First-principles data

Ba₂ZnSb₂ (Ibam) was studied in r2SCAN+rVV10, where its energy to give off solid Sb equals 1.27 eV per Sb atom.